Computed values

[rev-vdW-DF2] uncovered (110) surface of SnO2 with the rutile structure, ordered monolayer of the thiol C6HF5S (R-SH → RS* + H*, R = pentafluorophenyl, H* on a surface anion), packing density 1.86 molecules/nm², 2 per supercell (remark: this kind of calculation missed its lab check; sensitive to the slab's thickness): monolayer thickness (top atom of the uncoated surface to top atom of the molecules, excluding H) = 3.8 Å
[HSE] N substituting for O near the a-HfO2/a-InGa3Zn2O8 interface, site in the amorphous InGa3Zn2O8 film, 0.1 Å off interface 1, bonds to 2 hafnium and 1 indium (remark: one site in one model; its depth differs with its charge): total spin moment in charge state +1 = 0.00 Bohr magnetons, distance from the N atom to its nearest bonded neighbor, O, in the +1 charge state = 1.442 Å, IAO charge of the N atom, charge state +1 = -0.53 e
[r²SCAN] Al1 Sc1 in Pm-3m, Pd incorporated on the Al sublattice (PdAl) (remark: not checked against measurements): defect formation energy of dissolved Pd, chemical potentials fixed by bulk Pd and bulk Al = -0.63 eV
[HSE06 on r2SCAN geometries] In-Ga-Zn oxide (amorphous, 2:3:1 metal atomic ratio), O atom (of a hydroxyl; neighbours Ga at 1.85 Å (which has 4 O), Zn at 2.11 Å (5 O); H at 0.980 Å; 0.98 Å from the defect) at interstitial H (charge -1; as a hydroxyl; nearest metals Ga at 2.3 Å, Zn at 2.5 Å, Zn at 2.8 Å, Ga at 2.9 Å and In at 2.9 Å) (remark: such values missed their lab check; a learned potential made the glass; it may ionize in a larger cell; metals trap two of the electrons, and in HSE06 such forms are almost never as stable as charge +1; the sign means little, as η is near 1): C_Q (e²qQ/h) of ¹⁷O = -6.07 MHz, asymmetry parameter of the nuclear quadrupole interaction = 0.97
[HSE06 on r2SCAN geometries] In-Ga-Zn oxide (amorphous, 3:2:1 metal atomic ratio), In atom (bonded to 5 O; 3.73 Å from the defect) at an O vacancy holding one H (charge +1; as H on metal; the missing O was bonded to 2 In, 1 Ga and 1 Zn; nearest metals Ga at 1.9 Å, Zn at 2.1 Å, In at 2.3 Å, In at 2.7 Å and In at 3.2 Å) (remark: such values missed their lab check, which had only other elements; a learned potential made the glass): ¹¹⁵In NMR quadrupolar coupling parameter C_Q = 271 MHz
[HSE06 on r2SCAN geometries] substitutionally W-doped MgZnO2 (Pmc21, 12.5% of Zn sites, 2.6×10²¹ cm⁻³), ordered alloy, charge-neutral dopants repeated periodically, cell at the pristine-host r2SCAN lattice, dopant site symmetry m (Cs), spin-orbit omitted (remark: not checked against measurements; the host is distorted throughout the cell; another form is close in energy, and other methods may prefer it; the valence band edge is ill-defined): energy of the lowest majority-spin VBM-derived level relative to the undoped VBM = -0.539 eV, spectral weight w of the lowest-lying sublevel of the majority-spin valence-band edge = 15 %, majority-spin VB edge shift (doped − undoped), second-lowest split level = -0.072 eV, VBM spectral weight in the second lowest of its split levels (majority spin) = 40 %
[GGA-PBEsol] Ti hopping along the Rh/TiN coincidence interface (Rh(111) ∥ TiN(111), N-terminated), 16:13 coincidence cell, rotation angle 13.9°, TiN strained by -0.4% and -0.4% (remark: the same calculation in r2SCAN missed its lab check; an idealized interface): segregation energy, E_seg, with respect to the most stable bulk site in Rh (negative for attraction) = -1.44 eV
[optB88-vdW//rev-vdW-DF2] CoCl2(ads) → CoCl(ads) + Cl(ads) over Cl-precovered (6.6 per nm²) Al/Co-terminated CoAl(110), 0.91 nm² of surface per periodic cell (remark: this method puts whole depositions too far uphill): reaction energy for separately adsorbed reactants and products = 0.21 eV